Compound & Space group & Case & Theory & Result \\
\hline
orthorhombic Ca3SiO & Imma & -1% axial strain in the [100] direction & DFT (PBEsol) & energy relative to the unstrained cell 0.865 meV/atom; uniaxial stress, positive in tension -1.267 GPa \\
MgY2Te4 & R-3m & - & GW (G0W0@r2SCAN) & computed smallest direct gap 2.816 eV \\